Computed values

At the RPBE on rescaled r2SCAN geometries level, a single S atom inserted into amorphous Ti42Si8N50 (one cell, most stable site, distances to neighboring Ti atoms 2.37, 2.48, 2.53 and 2.57 Å, without ZPE correction) (remark: not checked against measurements; a site's energy may be too low, if the glass itself settled; a most stable site has a host atom moved to another place, and a lower one may have been missed; a learned potential made the glass) shows a solution energy at the most stable site (per atom, from triplet S2 gas) of -2.27 eV.
At the DFT-r2SCAN level, a single B atom inserted into amorphous W2N (not ZPE-corrected, mean across cells) (remark: not checked against measurements; the glass itself settled at a site, which makes this unsure; a most stable site has a host atom moved to another place, and a lower one may have been missed; a cell of the glass isn't fully settled; a learned potential made the glass) shows a solution energy at the most stable site (per atom, from α-rhombohedral B) of -1.53 eV.
At the DFT-r2SCAN level, a single F atom inserted into amorphous Ru70Ta30 (in one cell, at the most stable site, with nearby atoms Ta 2.16, Ta 2.20, Ta 2.24, Ru 2.29 Å away, without zero-point energy) (remark: not checked against measurements; the glass itself settled at a site, which makes this unsure; a most stable site has a host atom moved to another place, and a lower one may have been missed; a learned potential made the glass) shows a solution energy at the most stable site (per atom, from F2 gas) of -1.64 eV.
At the PBEsol on rescaled r2SCAN geometries level, a single He atom inserted into amorphous TiN (not ZPE-corrected, mean across cells) (remark: not checked against measurements; a learned potential made the glass) shows a solution energy at the most stable site (per atom, from He gas) of 0.85 eV.
According to RPBE on rescaled r2SCAN geometries, a single C atom inserted into amorphous TaC (not ZPE-corrected, mean across cells) (remark: not checked against measurements; the glass itself settled at a site, which makes this unsure; a cell of the glass isn't fully settled; a most stable site has a host atom moved to another place, and a lower one may have been missed; a learned potential made the glass) has a solution energy at the most stable site (per atom, from diamond) of -0.30 eV.
At the PBEsol on rescaled r2SCAN geometries level, a single Cl atom inserted into amorphous Al60Ti40 (not ZPE-corrected, mean across cells) (remark: not checked against measurements; a site's energy may be too low, if the glass itself settled; a most stable site has a host atom moved to another place, and a lower one may have been missed; the glass itself settled at a site, which makes this unsure; a learned potential made the glass) shows a solution energy at the most stable site (per atom, from Cl2 gas) of -0.91 eV.
According to RPBE on rescaled r2SCAN geometries, an extra Cl atom in amorphous Ru70Ta30 (in one cell, at the most stable site, with nearby atoms Ru 2.32, Ru 2.35, Ru 2.46, Ta 2.50, Ta 2.59, Ta 2.62 Å away, without zero-point energy) (remark: not checked against measurements; a learned potential made the glass) has a solution energy at the most stable site (per atom, from Cl2 gas) of 1.27 eV.
According to DFT-r2SCAN, a single Cl atom inserted into amorphous W2N (one amorphous cell, energetically most favourable site, W 2.33 Å, W 2.43 Å, W 2.54 Å, W 2.54 Å, W 2.55 Å nearby, zero-point energy excluded) (remark: not checked against measurements; the glass itself settled at a site, which makes this unsure; a cell of the glass isn't fully settled; a most stable site has a host atom moved to another place, and a lower one may have been missed; a learned potential made the glass) has a solution energy at the most stable site (per atom, from Cl2 gas) of 0.21 eV.
According to DFT-r2SCAN, a single Cl atom inserted into amorphous Ir45Ta55 (one amorphous cell, energetically most favourable site, Ta 2.41 Å, Ta 2.43 Å, Ta 2.44 Å, Ta 2.55 Å, Ta 2.67 Å nearby, zero-point energy excluded) (remark: not checked against measurements; a site's energy may be too low, if the glass itself settled; a most stable site has a host atom moved to another place, and a lower one may have been missed; a learned potential made the glass) has a solution energy at the most stable site (per atom, from Cl2 gas) of 0.82 eV.